DFT results

We ran r2SCAN+rVV10 shifted to the HSE06 gap on triclinic SnCu2BaSe3S in P1, triclinic and found that its refractive index at 589 nm for light polarized at 35° to a is 2.72, its index of refraction at 41° to the b-axis for a wavelength of 589 nm is 3.23 and its n(589 nm) at 9° from c is 3.53.

When orthorhombic IrTi4N2 in Cmcm, orthorhombic is calculated with r2SCAN meta-GGA, the real part of the relative permittivity at 633 nm is 0.42 and the imaginary part of the relative permittivity at 633 nm is 27.